First-principles data

rhombohedral Al₂As₄In₃Sb [No. 160] by LDA (remark: doubtful: it includes the strain energy of another functional's geometry) → formation energy per atom -0.22 eV atom⁻¹